Simulation summary

| Compound | Space group | System | Functional | Strain energy Es [meV atom⁻¹] | Applied uniaxial stress (σ > 0 for tension) [GPa] |
|---|---|---|---|---|---|
| Na2TaNbO6 | R-3 | -2% uniaxial strain along [0001] | PET-MAD-S 1.6 (machine-learned potential) | 3.039 | -4.086 |